Simulation summary

Within harmonic transition-state theory on RPBE//rev-vdW-DF2, the bond scission CH₃CH₂I(a) → CH₂CH₂I(a) + H(a) on Ru(0001) with an ethylbenzene adlayer of 1.3 molecules/nm² (1.59 nm² cell, PhEt: ethylbenzene) (remark: any barrier to entering the layer is left out; may be too fast, as any rise to the separated fragments isn't counted; a reactant or product has no intact minimum; further bonds break past the saddle) is found to have a common logarithm of the reaction probability per surface collision from the gas phase at 300 °C, layer blocking not included of -3.6. Within harmonic transition-state theory on r2SCAN+rVV10//rev-vdW-DF2, RhCl(CO)₂* → Rh(CO)₂* + Cl* on Rh(211) precovered with 10.3 B/nm² (A = 1.07 nm²) (remark: the same calculation in rev-vdW-DF2 missed its lab check on clean surfaces' barriers; the slab's lower magnetic state isn't used; may be too fast, as any rise to the separated fragments isn't counted) is found to have a log10 of the reaction probability per incident gas molecule at 300 °C of 0.0. Within harmonic transition-state theory on RPBE//rev-vdW-DF2, NH₃* → NH₂* + H* on Mo(321) precovered with 6.3 I/nm² (A = 1.11 nm²) (remark: the barrier may be too high, as the path starts above the reactants' lowest state; the layer rearranges into a higher form than its reference, and a lower one may exist; any barrier to entering the layer is left out) is found to have a common logarithm of the reaction probability per surface collision from the gas phase at 300 °C, layer blocking not included of -10.6. SiH₄* → SiH₃* + H* on Ir(211) precovered with 14.6 F/nm² (A = 1.09 nm²) was studied in harmonic transition-state theory on r2SCAN+rVV10//rev-vdW-DF2 (remark: the same calculation in rev-vdW-DF2 missed its lab check on clean surfaces' barriers; the layer has a lower arrangement that the search missed; counts from the reactant's rearranged layer; the top may be too high, as its layer is in a higher form than the reactant's; the barrier may be too low, as DFT didn't follow the whole path; any barrier to entering the layer is left out), where its common logarithm of the reaction probability per surface collision from the gas phase at 300 °C, layer blocking not included equals 0.0.